tetragonal Hf2TiO6 (P4_2/mnm, no. 136) by Boltzmann equation in r2SCAN -> share of the lattice thermal conductivity that is tunnelling between modes at 300 K by the Boltzmann equation in r2SCAN 7.58 %, ratio of the best direction's lattice thermal conductivity to the worst's at 300 K by the Boltzmann equation in r2SCAN 1.16, lattice thermal conductivity in its worst direction at 300 K by the Boltzmann equation in r2SCAN 7.11 W/(m K), mean width of the phonons, as a share of their frequency, in r2SCAN at 300 K 3.2 %, mean lattice thermal conductivity in r2SCAN at 300 K 7.5 W/(m K)
orthorhombic Y3GaSe2 (Immm, no. 71) by Boltzmann equation in r2SCAN -> share of the lattice thermal conductivity that is tunnelling between modes at 300 K by the Boltzmann equation in r2SCAN 0.93 %, mean width of the phonons, as a share of their frequency, at 300 K by the Boltzmann equation in r2SCAN 0.41 %
monoclinic Cd2Sn2Sb3P (C2, no. 5) by Boltzmann equation in r2SCAN+rVV10 -> share of the lattice thermal conductivity that is tunnelling between modes at 300 K by the Boltzmann equation in r2SCAN 1.38 %, mean width of the phonons, as a share of their frequency, in r2SCAN with dispersion forces at 300 K 1.6 %
stannite Cu2ZnSiTe4 by Boltzmann equation in r2SCAN -> share of the lattice thermal conductivity that is tunnelling between modes at 300 K by the Boltzmann equation in r2SCAN 1.37 %, ratio of the best direction's lattice thermal conductivity to the worst's at 300 K by the Boltzmann equation in r2SCAN 1.27, lattice thermal conductivity in its worst direction at 300 K by the Boltzmann equation in r2SCAN 7.32 W/(m K), mean width of the phonons, as a share of their frequency, in r2SCAN at 300 K 1.0 %, mean lattice thermal conductivity in r2SCAN at 300 K 8.63 W/(m K)